vdW-DF2 predicts that Ti5VC3 (Cmmm) has a density of states within about 0.4 eV of the Fermi energy of 0.726 states/eV per atom. HSE06 hybrid DFT predicts that the (100) surface of Lu2Au2In (P4/mbm) (11.6 Å film) has a WF of 3.61 eV. r2SCAN meta-GGA gives the V_Mo^{×} defect in TaNbMoP3 (Cm) (36 atoms/cell) a mean outward relaxation of the nearest neighbours around the defect of 0.001 Å and a largest displacement magnitude among host-lattice atoms of 0.064 Å. DFT-LDA gives a (001) film of RuIr3Co (about 10 Å thick (on the ordered crystal's own axes), with Rh for the outermost Ir) a magnetic moment per atom of 0.22 μ_B/atom.